Calculated properties

* ordered Cd$_{0.25}$Hg$_{0.25}$Zn$_{0.5}$S (11$\bar{2}$0) surface [P3m1], 9.8 Å film: DFT (PBE) electron affinity χ 4.17 eV
* 2H-WTe$_{2}$, atomically thin sheet, 2 layers: HSE06@PBE electron affinity χ 3.30 eV
* ordered Cd$_{0.5}$Zn$_{0.5}$Se$_{0.5}$Te$_{0.5}$ (11$\bar{2}$0) surface [R3m], 8.6 Å film: r2SCAN meta-GGA electron affinity χ 3.82 eV
* monoclinic ZrO$_{2}$ (010) surface, 7.8 Å film: DFT (PBEsol) electron affinity χ 1.55 eV; vs experimental value: ZrO2 (phase not stated): electron affinity = 2.5 eV
* GeBi$_{2}$Te$_{4}$ [R$\bar{3}$m], atomically thin sheet, 2 layers: DFT (PBE) electron affinity χ 4.21 eV
* PbCl2-type CaF$_{2}$ (010) surface, 5.3 Å film: HSE06@PBE electron affinity χ 1.26 eV
* YPO$_{4}$, (100)-oriented film, about 10 Å thick, with S for the outermost O: PBE0@PBE electron affinity χ 1.80 eV
* NaBiF₄ [R3̄m], (112̄0) surface plane, 4.0 Å slab: DFT (PBE) electron affinity χ 2.28 eV
* BiSbSeTe2, sheet: PW91 electron affinity χ 4.58 eV
* CuTe$_{2}$Br (010) surface [P2$_{1}$/c], 7.2 Å film: DFT (PBE) electron affinity χ 5.19 eV
* zinc-blende InSb (110) surface [F$\bar{4}$3m], 9.4 Å film: DFT (PBE) electron affinity χ 3.86 eV; vs experimental value: electron affinity = 4.59 eV (single crystal, (110) face, photoelectric threshold minus gap)
* ordered Hg$_{0.4}$Zn$_{0.6}$S$_{0.8}$Se$_{0.2}$ (11$\bar{2}$0) surface [R3m], 4.0 Å film: r2SCAN meta-GGA electron affinity χ 3.77 eV